* BZrN2Cl (No. 119): DFT-LDA direction-averaged hole mass mh (harmonic mean) 1.072 m_e
* RbK3Na2Li2Te4 (Fmm2): WC (remark: doubtful) direction-averaged hole mass mh (harmonic mean) 0.679 m_e